Relaxed structures from a DFT study of HCHO adsorbed on Al-terminated Ni2Al3(10-11)

They can include metastable forms and reference structures, such as a clean host or a free molecule. Learned potentials proposed many of the starting structures, and made any amorphous part.

A slab (Al60CH2Ni30O), relaxed in rev-vdW-DF2 with the first 50 atoms held:
94
Lattice="11.7163 0 0 -5.5533 10.3166 0 0 0 25" pbc="T T F"
Al 5.361 1.13 6
Al 1.908 3.193 6
Al -1.546 5.256 6
Al 6.716 7.32 6
Al 3.262 9.383 6
Al 2.685 0.572 6.107
Al 8.154 1.882 6.054
Al -0.769 2.635 6.107
Al 4.7 3.946 6.054
Al 7.493 4.698 6.107
Al 1.246 6.009 6.054
Al 4.039 6.762 6.107
Al -2.208 8.072 6.054
Al 0.585 8.825 6.107
Al 6.055 10.136 6.054
Ni 9.837 0.777 7.418
Ni 6.383 2.841 7.418
Ni 2.929 4.904 7.418
Ni -0.524 6.967 7.418
Ni -3.978 9.031 7.418
Ni 7.162 0.221 7.528
Ni 3.708 2.284 7.528
Ni 0.254 4.348 7.528
Ni -3.2 6.411 7.528
Ni 5.063 8.474 7.528
Al 2.598 0.427 8.839
Al -0.856 2.49 8.839
Al 7.407 4.553 8.839
Al 3.953 6.617 8.839
Al 0.499 8.68 8.839
Al 5.391 1.179 8.892
Al 8.184 1.932 8.946
Al 1.937 3.243 8.892
Al 4.73 3.995 8.946
Al -1.517 5.306 8.892
Al 1.276 6.059 8.946
Al 6.746 7.369 8.892
Al -2.178 8.122 8.946
Al 3.292 9.433 8.892
Al 6.085 10.185 8.946
Ni 7.074 0.074 10.257
Ni 3.62 2.138 10.257
Ni 0.166 4.201 10.257
Ni -3.287 6.264 10.257
Ni 4.975 8.328 10.257
Ni 0.945 1.582 10.366
Ni 9.207 3.645 10.366
Ni 5.753 5.708 10.366
Ni 2.299 7.771 10.366
Ni -1.155 9.835 10.366
Al 8.107 1.791 11.641
Al -2.268 8.008 11.638
Al 6.009 10.052 11.626
Al -0.816 2.535 11.739
Al 1.986 3.307 11.705
Al 4.667 3.856 11.656
Al 7.418 4.582 11.7
Al -1.496 5.362 11.741
Al 1.189 5.926 11.658
Al 3.958 6.617 11.714
Al 0.517 8.733 11.74
Al 3.322 9.468 11.748
Al 2.624 0.48 11.768
Al 5.412 1.23 11.768
Al 6.756 7.401 11.782
Ni 9.123 3.486 13.131
Ni 9.857 0.848 13.232
Ni 0.813 1.367 13.22
Ni 6.456 2.934 13.22
Ni 5.635 5.51 13.236
Ni -0.478 7.044 13.232
Ni 2.189 7.613 13.177
Ni -1.284 9.672 13.24
Ni 2.996 4.961 13.332
Ni -3.956 9.08 13.274
Al 1.662 3.29 14.332
Al -1.441 5.164 14.422
Al -2.37 7.748 14.406
Al 3.114 9.448 14.443
Al 5.804 9.783 14.385
Al 5.526 1.045 14.462
Al 8.065 1.765 14.465
Al 4.568 3.64 14.473
Al 7.576 4.743 14.455
Al 1.145 5.876 14.481
Al 4.09 6.91 14.454
Al 6.719 7.26 14.501
Al 2.584 0.499 14.588
Al -0.835 2.567 14.557
Al 0.535 8.784 14.557
O 4.535 2.149 15.626
C 3.365 1.436 16.22
H 2.738 2.183 16.734
H 3.777 0.766 16.994

A slab (Al60CH2Ni30O), relaxed in rev-vdW-DF2 with the first 50 atoms held:
94
Lattice="11.7163 0 0 -5.5533 10.3166 0 0 0 25" pbc="T T F"
Al 5.361 1.13 6
Al 1.908 3.193 6
Al -1.546 5.256 6
Al 6.716 7.32 6
Al 3.262 9.383 6
Al 2.685 0.572 6.107
Al 8.154 1.882 6.054
Al -0.769 2.635 6.107
Al 4.7 3.946 6.054
Al 7.493 4.698 6.107
Al 1.246 6.009 6.054
Al 4.039 6.762 6.107
Al -2.208 8.072 6.054
Al 0.585 8.825 6.107
Al 6.055 10.136 6.054
Ni 9.837 0.777 7.418
Ni 6.383 2.841 7.418
Ni 2.929 4.904 7.418
Ni -0.524 6.967 7.418
Ni -3.978 9.031 7.418
Ni 7.162 0.221 7.528
Ni 3.708 2.284 7.528
Ni 0.254 4.348 7.528
Ni -3.2 6.411 7.528
Ni 5.063 8.474 7.528
Al 2.598 0.427 8.839
Al -0.856 2.49 8.839
Al 7.407 4.553 8.839
Al 3.953 6.617 8.839
Al 0.499 8.68 8.839
Al 5.391 1.179 8.892
Al 8.184 1.932 8.946
Al 1.937 3.243 8.892
Al 4.73 3.995 8.946
Al -1.517 5.306 8.892
Al 1.276 6.059 8.946
Al 6.746 7.369 8.892
Al -2.178 8.122 8.946
Al 3.292 9.433 8.892
Al 6.085 10.185 8.946
Ni 7.074 0.074 10.257
Ni 3.62 2.138 10.257
Ni 0.166 4.201 10.257
Ni -3.287 6.264 10.257
Ni 4.975 8.328 10.257
Ni 0.945 1.582 10.366
Ni 9.207 3.645 10.366
Ni 5.753 5.708 10.366
Ni 2.299 7.771 10.366
Ni -1.155 9.835 10.366
Al 8.094 1.799 11.645
Al 4.64 3.86 11.639
Al 1.203 5.917 11.641
Al -2.254 7.973 11.622
Al 6 10.056 11.646
Al 2.615 0.453 11.711
Al -0.847 2.508 11.717
Al 7.425 4.556 11.709
Al 3.951 6.647 11.707
Al 6.77 7.411 11.744
Al 0.513 8.688 11.694
Al 5.404 1.214 11.794
Al 1.962 3.269 11.822
Al -1.489 5.338 11.764
Al 3.312 9.476 11.763
Ni 5.681 5.587 13.088
Ni 0.87 1.408 13.236
Ni 9.093 3.438 13.228
Ni 2.174 7.608 13.2
Ni -3.961 9.057 13.226
Ni -1.269 9.635 13.153
Ni 9.871 0.858 13.264
Ni 6.399 2.912 13.318
Ni 2.97 4.988 13.265
Ni -0.464 7.034 13.255
Al 7.941 1.56 14.426
Al 4.654 3.935 14.429
Al 1.105 5.759 14.438
Al -2.375 7.76 14.385
Al 0.598 8.939 14.45
Al 5.894 9.887 14.429
Al 2.62 0.4 14.459
Al 5.218 1.158 14.541
Al -0.725 2.667 14.482
Al 7.538 4.794 14.454
Al -1.532 5.216 14.465
Al 4.062 6.806 14.473
Al 6.673 7.3 14.469
Al 3.258 9.349 14.468
Al 1.918 3.205 14.629
O 3.671 1.203 15.724
C 2.918 2.386 16.255
H 3.644 3.028 16.785
H 2.237 1.981 17.025

A slab (Al60CH2Ni30O), relaxed in rev-vdW-DF2 with the first 50 atoms held:
94
Lattice="11.7163 0 0 -5.5533 10.3166 0 0 0 25" pbc="T T F"
Al 5.361 1.13 6
Al 1.908 3.193 6
Al -1.546 5.256 6
Al 6.716 7.32 6
Al 3.262 9.383 6
Al 2.685 0.572 6.107
Al 8.154 1.882 6.054
Al -0.769 2.635 6.107
Al 4.7 3.946 6.054
Al 7.493 4.698 6.107
Al 1.246 6.009 6.054
Al 4.039 6.762 6.107
Al -2.208 8.072 6.054
Al 0.585 8.825 6.107
Al 6.055 10.136 6.054
Ni 9.837 0.777 7.418
Ni 6.383 2.841 7.418
Ni 2.929 4.904 7.418
Ni -0.524 6.967 7.418
Ni -3.978 9.031 7.418
Ni 7.162 0.221 7.528
Ni 3.708 2.284 7.528
Ni 0.254 4.348 7.528
Ni -3.2 6.411 7.528
Ni 5.063 8.474 7.528
Al 2.598 0.427 8.839
Al -0.856 2.49 8.839
Al 7.407 4.553 8.839
Al 3.953 6.617 8.839
Al 0.499 8.68 8.839
Al 5.391 1.179 8.892
Al 8.184 1.932 8.946
Al 1.937 3.243 8.892
Al 4.73 3.995 8.946
Al -1.517 5.306 8.892
Al 1.276 6.059 8.946
Al 6.746 7.369 8.892
Al -2.178 8.122 8.946
Al 3.292 9.433 8.892
Al 6.085 10.185 8.946
Ni 7.074 0.074 10.257
Ni 3.62 2.138 10.257
Ni 0.166 4.201 10.257
Ni -3.287 6.264 10.257
Ni 4.975 8.328 10.257
Ni 0.945 1.582 10.366
Ni 9.207 3.645 10.366
Ni 5.753 5.708 10.366
Ni 2.299 7.771 10.366
Ni -1.155 9.835 10.366
Al 8.122 1.808 11.644
Al 4.674 3.86 11.65
Al 1.987 3.319 11.676
Al 7.426 4.548 11.711
Al 1.174 5.936 11.655
Al 3.98 6.655 11.712
Al -2.266 8.011 11.653
Al 0.482 8.703 11.719
Al 3.301 9.483 11.74
Al 5.995 10.034 11.66
Al 2.656 0.47 11.771
Al 5.442 1.213 11.777
Al -0.839 2.555 11.76
Al -1.516 5.353 11.793
Al 6.781 7.402 11.77
Ni 0.863 1.425 13.03
Ni 9.874 0.837 13.209
Ni 2.985 5.013 13.21
Ni 5.654 5.526 13.217
Ni 2.191 7.614 13.166
Ni 6.437 2.938 13.287
Ni 9.13 3.393 13.332
Ni -0.472 7.037 13.304
Ni -3.958 9.125 13.268
Ni -1.33 9.637 13.337
Al 1.84 3.238 14.289
Al 7.927 1.498 14.385
Al 4.507 3.7 14.432
Al 7.624 4.866 14.42
Al -2.453 7.657 14.385
Al 0.659 8.965 14.441
Al 3.322 9.329 14.425
Al 5.22 1.17 14.475
Al -1.361 5.068 14.49
Al 1.184 5.843 14.477
Al 4.043 6.784 14.49
Al 6.616 7.378 14.464
Al 5.926 10.001 14.546
Al 2.526 0.587 14.703
Al -0.661 2.359 14.701
O -0.055 0.928 15.948
C 1.356 0.844 16.416
H 1.579 1.762 16.983
H -4.159 10.314 17.122

A slab (Al60CH2Ni30O), relaxed in rev-vdW-DF2 with the first 50 atoms held:
94
Lattice="11.7163 0 0 -5.5533 10.3166 0 0 0 25" pbc="T T F"
Al 5.361 1.13 6
Al 1.908 3.193 6
Al -1.546 5.256 6
Al 6.716 7.32 6
Al 3.262 9.383 6
Al 2.685 0.572 6.107
Al 8.154 1.882 6.054
Al -0.769 2.635 6.107
Al 4.7 3.946 6.054
Al 7.493 4.698 6.107
Al 1.246 6.009 6.054
Al 4.039 6.762 6.107
Al -2.208 8.072 6.054
Al 0.585 8.825 6.107
Al 6.055 10.136 6.054
Ni 9.837 0.777 7.418
Ni 6.383 2.841 7.418
Ni 2.929 4.904 7.418
Ni -0.524 6.967 7.418
Ni -3.978 9.031 7.418
Ni 7.162 0.221 7.528
Ni 3.708 2.284 7.528
Ni 0.254 4.348 7.528
Ni -3.2 6.411 7.528
Ni 5.063 8.474 7.528
Al 2.598 0.427 8.839
Al -0.856 2.49 8.839
Al 7.407 4.553 8.839
Al 3.953 6.617 8.839
Al 0.499 8.68 8.839
Al 5.391 1.179 8.892
Al 8.184 1.932 8.946
Al 1.937 3.243 8.892
Al 4.73 3.995 8.946
Al -1.517 5.306 8.892
Al 1.276 6.059 8.946
Al 6.746 7.369 8.892
Al -2.178 8.122 8.946
Al 3.292 9.433 8.892
Al 6.085 10.185 8.946
Ni 7.074 0.074 10.257
Ni 3.62 2.138 10.257
Ni 0.166 4.201 10.257
Ni -3.287 6.264 10.257
Ni 4.975 8.328 10.257
Ni 0.945 1.582 10.366
Ni 9.207 3.645 10.366
Ni 5.753 5.708 10.366
Ni 2.299 7.771 10.366
Ni -1.155 9.835 10.366
Al 4.668 3.863 11.642
Al 1.2 5.92 11.65
Al -2.266 8.001 11.638
Al 5.998 10.07 11.643
Al 2.597 0.449 11.716
Al 8.095 1.777 11.692
Al 7.417 4.571 11.713
Al -1.497 5.367 11.729
Al 3.966 6.628 11.7
Al 0.519 8.72 11.723
Al 3.33 9.471 11.743
Al 5.408 1.228 11.762
Al -0.809 2.547 11.78
Al 1.985 3.28 11.76
Al 6.763 7.414 11.778
Ni 9.121 3.47 13.143
Ni 9.845 0.874 13.231
Ni 5.643 5.514 13.23
Ni -0.472 7.052 13.239
Ni 2.185 7.589 13.191
Ni -1.27 9.649 13.201
Ni 0.815 1.394 13.261
Ni 6.46 2.907 13.292
Ni 2.999 4.994 13.263
Ni -3.936 9.122 13.287
Al 2.77 0.701 14.444
Al 5.466 1.055 14.446
Al 1.824 3.222 14.445
Al 4.508 3.59 14.39
Al -1.492 5.194 14.385
Al 1.108 5.771 14.444
Al 4.091 6.897 14.43
Al -2.37 7.768 14.404
Al 3.144 9.454 14.409
Al 5.818 9.832 14.388
Al 7.573 4.753 14.457
Al 6.718 7.292 14.486
Al 0.583 8.824 14.507
Al 8.1 1.829 14.708
Al -0.822 2.55 14.724
O 8.599 2.254 16.348
C 10.01 2.338 16.566
H 10.376 1.408 17.05
H -1.495 3.17 17.262
